Simulation summary

[r2SCAN meta-GGA] Ac3O4 (P-3m1): compression modulus = 80 GPa
[r²SCAN+rVV10] monoclinic Sc5Ge4Se14 (C2/m, monoclinic): compression modulus = 30 GPa
[r2SCAN meta-GGA] hexagonal Ti5C4As (P63/mmc, hexagonal): compression modulus = 222 GPa
[r2SCAN meta-GGA] α-Ce (Fm-3m, cubic): compression modulus = 43 GPa [experiment: Ce (γ, fcc, Fm-3m): bulk modulus = 21.5 GPa (300 K)]
[r²SCAN+rVV10] KZr2Se3S (Cmcm): compression modulus = 33 GPa
[r²SCAN+rVV10] orthorhombic PdSr4Se3 (Cmcm, orthorhombic): compression modulus = 45 GPa
[r²SCAN+U] MoP2O6 (C2/c): compression modulus = 40 GPa
[r²SCAN+rVV10] tetragonal Zn4CdHg3Se8 (P-4, tetragonal): compression modulus = 60 GPa